Computed values

S3 Se1 Sn1 Ti1, two-dimensional structure, biaxially strained in plane by +2% / GGA-PBE / mean density of states in a window of roughly ±0.2 eV centred on EF: 0.189 states/eV per atom / elastic strain energy: 5.337 meV per atom / mean in-plane stress (σxx + σyy)/2 (negative in compression): 1.007 N/m
Mo1 S4 V1, two-dimensional structure, uniaxially strained in-plane by +1.6%, normal to a shortest lattice vector / GGA-PBEsol / lattice parameter a: 3.125 Å / b lattice parameter: 5.532 Å / average nearest-neighbour interatomic distance: 2.349 Å / thickness excluding van der Waals radii: 3.035 Å / shortest Mo–X distance (X in the first shell): 2.384 Å / distance from Mo to its farthest first-shell neighbor: 2.391 Å
Pt3 W1 (No. 139), biaxially strained by -1.5% in the (001) plane / GGA-PBE (remark: without LO-TO splitting) / highest phonon wavenumber at q = 0 (without LO–TO splitting): 191 cm⁻¹
alpha-FeSO4, under uniaxial strain of -2.4% in the [100] direction / HSE03 / magnetic moment per atom: 0.7 μB per atom
Al1 Ga2 In1 Sb4 (No. 160), biaxially strained by +1.5% in the (0001) plane / r²SCAN / out-of-plane strain ε⊥ for the (0001) orientation: -0.718 %
Fe1 Ni2 Pd1 (No. 160), under uniaxial strain of -2% in the [0001] direction / MACE-MPA-0 (machine-learned potential) / mean atomic volume: 12 Å³ per atom
MgZnSSe (R3m) / GGA-PBEsol (remark: without LO-TO splitting) / highest phonon wavenumber at q = 0 (without LO–TO splitting): 345 cm⁻¹
Ge11 Sn3 (No. 8) / r²SCAN / formation energy from the elements: 0.0 eV per atom
C1 Ge2 Si1 (No. 115), biaxially strained by -2% in the (001) plane / GFN1-xTB (tight binding) / mean density of states in a window of roughly ±0.2 eV centred on EF: 0.106 states/eV per atom / elastic strain energy: 7.510 meV per atom / mean biaxial stress (tension positive): -3.395 GPa
Ba2AgAuBi2 (P-6m2) / LDA (remark: without LO-TO splitting) / highest phonon wavenumber at q = 0 (without LO–TO splitting): 139 cm⁻¹
Cr1 O2 S2 Ta1 (No. 65) / LDA / computed energy gap: 0.0 eV
Sr2GaSbO6 (Fm-3m) / GGA-PBEsol / electron band mass: 0.20 m0
N2 Ta1 W1 (No. 25) / vdW-DF2 / lowest optical-branch frequency at the BZ center (negative for an imaginary mode): 118.6 cm⁻¹
Cd2 Mg1 Se3 (No. 4), under uniaxial strain of +0.5% in the [010] direction / PET-OMAD-S (machine-learned potential) / elastic strain energy: 0.076 meV per atom / uniaxial stress σ (positive in tension): 0.182 GPa
rhombohedral Al4C3, under uniaxial strain of +2.4% in the [1-100] direction / LDA / computed direct band gap: 1.869 eV
hexagonal VB2, biaxially strained by -2% in the (0001) plane / GGA-PBE / lattice parameter a: 2.937 Å / lattice constant c: 3.062 Å / mass density: 5.270 g cm⁻³ / average nearest-neighbour interatomic distance: 1.892 Å / shortest B–X distance (X in the first shell): 1.695 Å / distance from B to its farthest first-shell neighbor: 1.695 Å [expt.: unstrained VB2 (AlB2 type, P6/mmm): density = 5.1 g/cm³ (X-ray density); unstrained VB2 (P6/mmm): a = 2.998 Å]
Al2 As6 Ga1 In5 Sb2 (No. 6), cell parameters taken from In5GaAl2P6Sb2 / r²SCAN / average nearest-neighbour interatomic distance: 2.515 Å / mean As-site bond distance (CN = 4): 2.526 Å
Co3 Ir1 (No. 187) / WC / magnetic moment per atom: 1.3 μB per atom
Al1 Pt1 (No. 187) / r²SCAN / mean atomic volume: 15 Å³ per atom
Al1 La1 Lu1 O6 Sc1 (No. 146) / r²SCAN (remark: doubtful: it includes the strain energy of another functional's geometry) / formation energy from the elements: -3.7 eV per atom
N1 Ti1 / optB88-vdW / mean density of states in a window of roughly ±0.2 eV centred on EF: 0.429 states/eV per atom / Fermi velocity averaged over the Fermi surface: 6.938 10⁵ m/s / arithmetic mean of the Voigt and Reuss shear moduli: 191.1 GPa / VRH Young's modulus: 469.4 GPa / elastic modulus C11: 599.6 GPa / elastic modulus C12: 132.0 GPa [expt.: shear modulus = 210 GPa (polycrystal, 298 K), Young's modulus = 450 GPa (298 K), C11 = 625 GPa (cubic), C12 = 165 GPa (cubic)]
Pb1 Si1 Sn2 (No. 115), cell parameters taken from Sn2GeSi / GGA-PBE (remark: doubtful) / mean density of states in a window of roughly ±0.2 eV centred on EF: 0.071 states/eV per atom
Ca1 Mg1 P4 Ti2 (No. 123) / GGA-PBE / mean atomic volume: 18 Å³ per atom
Au1 C2 N2 Na1 (No. 148), biaxially strained by -0.5% in the (0001) plane / r²SCAN / electron band mass: 0.25 m0